Computed values

crystal, system, method, remark, electronic dielectric constant in the basal plane, out-of-plane optical dielectric constant (parallel to c)
w-Al₀.₆₇Sc₀.₃₃N:Gd with Gd at 2.08% of cation sites, "zero pressure, one Al₃₁Sc₁₆GdN₄₈ SQS", r2SCAN, the same calculation in r2SCAN+rVV10 missed its lab check, 5.04, 5.25
"lithium- and aluminum-codoped wurtzite ZnO, with 25% and 25% of cation sites occupied, respectively", "zero pressure, one Zn₂₄Li₁₂Al₁₂O₄₈ SQS", r2SCAN+rVV10, this method missed its lab check, 3.45, 3.52